First-principles data

Si (silicon), Ga_Si-In_Si, charge -1, spin 1/2, about C3v symmetry, nucleus: Si with 4 Si at 2.35 to 2.36 Å, 5.78 Å from the atom with the most spin, mean of 3 alike; PBEsol on HSE06 geometries; net unpaired spin inside the atomic Voronoi polyhedron 0.016 electrons